Simulation summary

Formula  Space group  Functional  Mean atomic volume [Å^3/atom]
Na2SrSe2  P-3m1  PBEsol  27